Calculated properties

Formula  Case  Functional  Remark  Result
Si DB (back-bond neighbors: 1 Ge, 1 O, 1 Si) near the SiO₂/strained Si₀.₅Ge₀.₅(001) interface (in-plane lattice constant of Si)  0.7 Å into the Si0.5Ge0.5 from interface 2, total charge -1, reaction: Si-H → H in one of that atom's back bonds  r²SCAN + transition-state theory with a kT/h prefactor  one path at one site in one model; a carrier stays in the bands, so the reacting atoms have another charge; the same calculation in HSE06 missed its lab check  log10(k_forward [s⁻¹]), ZPE included, at 125 °C -9.6; log10(k_forward [s⁻¹]), ZPE included, at 400 °C -0.2
regular Si-N bond near the interface of nitrided SiO₂ on Si(001)  0.0 Å into the amorphous SiO2 from interface 2, total charge 0, reaction: Si-N + H2 → Si-H + H-N  RPBE + transition-state theory with a kT/h prefactor  one path at one site in one model; not checked against measurements  log10(k_forward [s⁻¹]), ZPE included, at 125 °C -6.4; log10(k_forward [s⁻¹]), ZPE included, at 400 °C 1.7; log10 of the backward rate constant in s⁻¹, including ZPE correction, at 125 °C 1.8; log10 of the backward rate constant in s⁻¹, including ZPE correction, at 400 °C 6.6
near-interface O vacancy in polar-face SiO₂/4H-SiC interface model 3  1.9 Å into the amorphous SiO2 from interface 1, the Si face, (0001), of 4H-SiC against SiO2, total charge 0, reaction: Si-Si + H2 → Si-H + H-Si  r²SCAN+rVV10 + transition-state theory with a kT/h prefactor  one path at one site in one model; the reactants have a lower arrangement; not checked against measurements  log10(k_forward [s⁻¹]), ZPE included, at 125 °C -9.4; log10(k_forward [s⁻¹]), ZPE included, at 400 °C -0.1